DFT results

compound & space group & case & theory & result \\
\hline
half-Heusler BiNiMg & - & - & LDA & cell volume per atom 18.9 A^3/atom \\
ordered Mg$_{0.5}$Zn$_{0.5}$Se & No. 156 & (0001) plane strained biaxially by +2% & PBEsol & lowest Γ-point phonon frequency excluding acoustic modes (imaginary reported as negative) 50.22 cm⁻¹; κ$_{l}$,avg (300 K) 9.421 W m-1 K-1; in-plane (⊥ c) lattice thermal conductivity at 300 K 9.975 W m-1 K-1; c-axis phonon thermal conductivity κ$_{ph}$ at T = 300 K 8.315 W m-1 K-1; isotropic average of the lattice thermal conductivity tensor at 300 K in the absence of isotopic disorder 9.915 W m-1 K-1 \\